Task: estimate the B2GP-PLYP-D3(BJ)//ωB97X-D3(BJ) result for the process SiH$_2$(NSi$_2$H$_6$)(g) + e⁻ → SiH(NSi$_2$H$_6$)(g) + H⁺(g) + 2e⁻ (remark: not checked against measurements).
Answer: thermochemical threshold energy at 0 K 15.89 eV

Q: What does r²SCAN give for the (F$_{O}$ + B$_{Si}$) complex in sinoite (Si$_2$N$_2$O) (charge 0, atom: Si with 1 F at 1.61 Å and 3 N at 1.70 to 1.71 Å, 1.6 Å from the defect)?
A: The Bader charge of Si (ground state) is 3.13 e and the change in the Bader charge of Si (from the perfect crystal) is 0.00 e.

Task: estimate the RPBE + transition-state theory with r2SCAN vibrations result for Al$_2$Lu (space group Fd$\bar{3}$m) (0.2 at% Lu above stoichiometry) (remark: the same calculation in r2SCAN missed its lab check on diffusion in compounds; a lower path may exist).
Answer: Arrhenius activation energy at 300 °C of the net-transport (not tracer) diffusivity of Al 1.67 eV, log10 of the net-transport (not tracer) diffusivity of Al in cm²/s at 100 °C -24.9, log10 of the net-transport (not tracer) diffusivity of Al in cm²/s at 300 °C -17.0 and log10 of the net-transport (not tracer) diffusivity of Al in cm²/s at 400 °C -14.8

Task: estimate the r2SCAN+rVV10//rev-vdW-DF2 result for the SiH$_3$N(C(CH$_3$)(NCH(CH$_3$)$_2$))(CH(CH$_3$)$_2$) surface species on (110)-oriented, Co/Si-terminated CoSi$_2$ (remark: the same calculation in rev-vdW-DF2 missed its lab check; some starts fell apart, so it may be short-lived).
Answer: adsorption energy (negative if bound) -0.80 eV and formation energy (against CH4(g), NH3(g), SiH4(g) and H2(g)) 6.60 eV

Task: estimate the r2SCAN+rVV10 with HSE06 band edges result for the point defect I$_{Se}$ in γ-InSe (substitutional 3a site bonded to 3 In, mean bond length at the site 2.65 Å, chemical-potential limit that minimises the formation energy, μ_I − μ_I(elemental) = -1.06 eV, μ_Se − μ_Se(elemental) = -1.31 eV) (remark: not checked against measurements).
Answer: formation energy with Fermi level at valence band top (charge +1) 0.07 eV, formation energy with Fermi level at valence band top (charge -1) 2.71 eV and formation energy with Fermi level in mid gap 0.65 eV

Q: What does transition-state theory on rev-vdW-DF2//r2SCAN+rVV10 give for tricarbonyl(trimethylenemethane)ruthenium adsorbed on clean tungsten (110) surface (slab cell with a surface area of 1.13 nm²) (remark: this method missed its lab check on desorption; the adsorbed molecule has a nearly broken bond)?
A: The Arrhenius activation energy of molecular desorption (250 °C) is 5.48 eV, the log10 of the rate constant of molecular desorption in s⁻¹ (150 °C) is -44.6, the log10 of the rate constant of molecular desorption in s⁻¹ (250 °C) is -32.0, the log10 of the rate constant of molecular desorption in s⁻¹ (350 °C) is -23.6 and the log10 of the rate constant of molecular desorption in s⁻¹ (450 °C) is -17.5.

Q: What does r2SCAN+rVV10//rev-vdW-DF2 give for adsorbed RhCl(PF₃) on Rh(111) with preadsorbed I at 4.0 atoms/nm² (lateral cell area: 1.01 nm²) (remark: the same calculation in rev-vdW-DF2 missed its lab check on clean surfaces; the slab's lower magnetic state isn't used)?
A: The formation energy (against Rh(s), HCl(g), HF(g), PH3(g) and H2(g)) is -3.30 eV and the change in adsorption energy from the clean surface (positive if weaker) is 0.56 eV.

Task: estimate the ωB97M-V without VV10//ωB97X-D3(BJ) result for gaseous CCl2I2 (name: dichlorodiiodomethane).
Answer: dipole moment 0.52 D

Task: estimate the HSE result for interstitial O in amorphous In-Ga-Zn oxide (In:Ga:Zn = 4:1:1) (at a site where it rests at charge 0 as a peroxide ion, with O bonded to Ga at 1.89 Å, In at 2.26 Å, and O bonded to Zn at 1.98 Å, In at 2.21 Å, Ga at 2.21 Å, Fermi level at the conduction band minimum, against ½O2) (remark: a learned potential made the glass; not checked against measurements, and a related check on crystals missed; a single hole may be bound too weakly; one site in one model; includes a lasting rearrangement of the glass).
Answer: formation energy (charge -1) 0.08 eV

Task: estimate the r2SCAN+rVV10 result for a 6-atom Rh cluster on Cu(100) (lowest form found, unreacted with the surface) (remark: this method missed its lab check).
Answer: binding energy per atom against isolated adatoms (positive if bound) 0.82 eV, energy per atom relative to the bulk metal 0.87 eV, binding energy per atom against free atoms (positive if bound) 4.92 eV and energy to split into adsorbed clusters of 3 and 3 atoms 1.76 eV

Task: estimate the LAK on r2SCAN geometries result for an In atom (neighbours O at 2.06, 2.08, 2.16, 2.18 and 2.25 Å; nearest metal In at 3.09 Å; 2.36 Å from the defect) at an O vacancy (charge +1; the missing O was bonded to 2 In, 1 Ga and 1 Zn; nearest metals Ga at 1.9 Å, In at 2.4 Å, In at 2.5 Å, Zn at 2.5 Å and In at 3.6 Å) in amorphous oxide with a metal composition of In:Ga:Zn = 3:1:1 (remark: a learned potential made the glass; it may ionize in a larger cell; this form is never the stable one in HSE06).
Answer: net s spin on the atom (in its PAW sphere) 0.008 electrons, net p spin on the atom (in its PAW sphere) 0.004 electrons and net d spin on the atom (in its PAW sphere) 0.004 electrons

Task: estimate the LAK on r2SCAN geometries result for an O atom (bonded to 2 In, 1 Ga and 1 Zn; 3.29 Å from the defect) at an O vacancy holding two H (charge 0; as two H on metals; the missing O was bonded to 2 In, 1 Ga and 1 Zn; nearest metals Ga at 2.1 Å, In at 2.2 Å, Zn at 2.3 Å, In at 2.5 Å and Zn at 3.2 Å) in InGaZnO$_4$ in the amorphous phase (remark: such values missed their lab check; a learned potential made the glass).
Answer: quadrupole coupling C_Q of ¹⁷O 3.84 MHz

Q: What does r²SCAN give for an O atom (bonded to 1 Ga and 2 Zn; to 1 Ga and 3 Zn without the defect; 2.71 Å from the defect) at an O vacancy (charge +2; the missing O was bonded to 1 Ga and 2 Zn; nearest metals Zn at 1.9 Å, Zn at 2.1 Å, Ga at 2.6 Å, Ga at 3.1 Å and Zn at 3.2 Å) in amorphous oxide with a metal composition of In:Ga:Zn = 1:1:2 (remark: not checked against measurements; a learned potential made the glass; without the cell's charged background, about 0.2 eV higher per unit of positive charge; with the core hole its sign may differ)?
A: The initial-state O 1s binding-energy shift (relative to its element's mean in the defect-free film) is 0.00 eV and the initial-state O 1s binding-energy shift (relative to the same atom without the defect) is 0.15 eV.

Q: What does r2SCAN+rVV10 + harmonic transition-state theory on rescaled rev-vdW-DF2 geometries and vibrations give for O diffusing outward at the Ir(111) surface (adsorbate density 10.3 O nm⁻² (6/cell), subsurface-to-surface path of the weakest-bound atom between its lowest-energy sites, initial depth up to 2.15 Å, remaining adsorbates on the surface) (remark: not checked against measurements; the saddle leads to a state with a displaced host atom)?
A: The log10 of the rate constant in s⁻¹ (200 °C) is 8.1, the log10 of the rate constant in s⁻¹ (300 °C) is 9.0 and the log10 of the rate constant in s⁻¹ (400 °C) is 9.6.

Task: estimate the r2SCAN-D4/SMD//B3LYP-D4 result for the aqueous cleavage of the Si-O bond of SiH(SiH3)2-OH (a cluster model of silicon) by HF with H3O⁺ (associative reaction path, 1 M etchant as a preformed complex, 3 added explicit waters) (remark: this method missed its lab check).
Answer: Gibbs energy barrier at 25 °C (largest rise from the reactants or any minimum reached first) 44.5 kJ/mol and log10 of the Eyring rate per bond in s⁻¹ (25 °C, 1 mol/L of preassociated etchant) 5.0

Q: What does B2GP-PLYP-D3(BJ)//ωB97X-D3(BJ) give for gaseous HfH(NMe2) (name: (dimethylamido)hydridohafnium) (remark: the spin-orbit correction may lower a closed shell slightly too much)?
A: The electronic energy of the triplet relative to the singlet is 0.50 eV.